compound	space group	case	functional	remark	result	experimental value
AuHf2	I4/mmm	-	PBEsol	-	basal-plane ρe-ph at 300 K 27.29 uOhm cm; ρc (phonon-limited, 300 K) 27.80 uOhm cm; λ 0.323; electron mean free path λ (300 K) 8.411 nm	-
L1₁-ordered CuPt	-	-	r²SCAN	-	basal-plane ρe-ph at 300 K 2.849 uOhm cm; ρc (phonon-limited, 300 K) 5.014 uOhm cm; λ 0.156; electron mean free path λ (300 K) 28.01 nm	-
bcc Li	-	(001) plane strained biaxially by +1.6%, remaining dimensions unchanged	PBEsol	-	basal-plane ρe-ph at 300 K 10.70 uOhm cm; ρc (phonon-limited, 300 K) 11.02 uOhm cm; λ 0.435; electron mean free path λ (300 K) 11.60 nm	unstrained Li (Im-3m): resistivity 8.55 μΩ cm (273 K, conductivity); unstrained Li (bcc, Im-3m): resistivity 8.5 μΩ cm (273 K, limit for highest purity, annealed); unstrained Li (phase not stated): electron–phonon coupling constant 0.4 (recommended thermodynamic lambda)
MoZrN2	P-6m2	-	PBEsol	doubtful	basal-plane ρe-ph at 300 K 73.34 uOhm cm; λ 0.836	-
hcp Mg	P63/mmc	-	PBEsol	-	basal-plane ρe-ph at 300 K 3.991 uOhm cm; ρc (phonon-limited, 300 K) 3.335 uOhm cm; λ 0.239; electron mean free path λ (300 K) 26.32 nm	resistivity 4.5 μΩ cm (hcp, in the basal plane, 293 K), resistivity 3.94 μΩ cm (single crystal, along c, 300 K), electron–phonon coupling constant 0.29 (hcp, tunnelling, proximity tunnel effect)
MoSb	P-6m2	-	PBEsol	-	basal-plane ρe-ph at 300 K 21.70 uOhm cm; ρc (phonon-limited, 300 K) 20.77 uOhm cm; λ 0.355; electron mean free path λ (300 K) 7.955 nm	-
hcp Ag	-	-	PBEsol	-	basal-plane ρe-ph at 300 K 1.938 uOhm cm; ρc (phonon-limited, 300 K) 1.896 uOhm cm; λ 0.140; electron mean free path λ (300 K) 45.22 nm	Ag (Fm-3m): resistivity 1.62 μΩ cm (bulk), resistivity 1.6 μΩ cm (300 K), electron–phonon coupling constant 0.11 (tunnelling)
Mo3W	P4/mmm	with the lattice vectors of NbMo3	PBEsol	-	basal-plane ρe-ph at 300 K 6.006 uOhm cm; ρc (phonon-limited, 300 K) 6.025 uOhm cm; λ 0.396; electron mean free path λ (300 K) 12.77 nm	-